Computed values

Formula, Space group, Functional, Maximum long-time d-shell magnetic moment in the paramagnetic phase [Bohr magnetons], max. d-shell μ_inst [Bohr magnetons], Ratio of the quasiparticle effective mass to the band mass
In-Ni compound In5Ni, P4/mmm, PBEsol+DMFT, 0.053, 0.933, 1.097